{"compound": "BAlAsN", "space_group": "P3m1, #156", "method": "DFT (PBEsol)", "ρ_calc [g/cc]": 4.257, "mean nearest-neighbour (NN) spacing [Å]": 1.792, "lattice parameter along the a axis [Å]": 3.245, "c lattice constant [Å]": 5.422, "⟨dNN⟩ (N site, 4-fold coordination) [Å]": 1.853}
{"compound": "Sn2SeCTe5", "space_group": "P3m1, #156", "method": "r2SCAN meta-GGA", "remark": "doubtful: it includes the strain energy of another functional's geometry", "heat of formation [eV per atom]": 0.4}
{"compound": "Ge2HfTiO6", "space_group": "Fm-3m, #225", "method": "SevenNet-0 (machine-learned potential)", "softest optical mode frequency at q = 0 (negative if unstable) [cm⁻¹]": -296.4}
{"compound": "Pb2SnS4", "space_group": "Ama2, #40", "method": "PBE0@PBE", "computed band gap [eV]": 3.1}
{"compound": "Hf3VO8", "space_group": "C2/m", "system": "+2% uniaxial strain along [010]", "method": "DFT (PBEsol)", "net magnetic moment μ [μB per atom]": 0.1}
{"compound": "CuGaW2O8", "space_group": "C2/c, #15", "system": "biaxial ε∥ = +1%, (100) plane", "method": "DFT (PBEsol)", "CBM effective mass [m_e]": 1.91}
{"compound": "ZnSiSb2", "space_group": "P4/mmm, #123", "system": "fixed ZnSiBi2 cell", "method": "vdW-DF", "average DOS within approximately ±0.2 eV of the Fermi level [states/eV per atom]": 0.495}
{"compound": "InAuO", "space_group": "P4/mmm, #123", "method": "SevenNet-0 (machine-learned potential)", "remark": "doubtful: it relaxed to a cell whose proportions differ from the given one's by over 8%", "heat of formation [eV per atom]": -0.1}
{"compound": "In4PAs3", "space_group": "Cm", "method": "DFT (PBE)", "⟨dNN⟩ (In site, 4-fold coordination) [Å]": 2.654}
{"compound": "TiAl", "space_group": "P-6m2", "system": "+1.6% biaxial strain in the (11-20) plane, other dimensions held", "method": "r2SCAN meta-GGA", "average DOS within approximately ±0.2 eV of the Fermi level [states/eV per atom]": 1.156, "average Fermi velocity [10⁵ m/s]": 3.141, "E_strained − E_unstrained [meV/atom]": 6.064, "average in-plane stress (σxx + σyy)/2 (tensile > 0) [GPa]": 3.995}
{"compound": "GaAlNP", "space_group": "P3m1, #156", "system": "+2% uniaxial strain parallel to [0001]", "method": "DFT-LDA", "mean atomic volume [Å³ per atom]": 15}
{"compound": "Sn3ZnSeTe3", "space_group": "R3m, #160", "method": "DFT (PBE)", "CBM effective mass [m_e]": 0.62}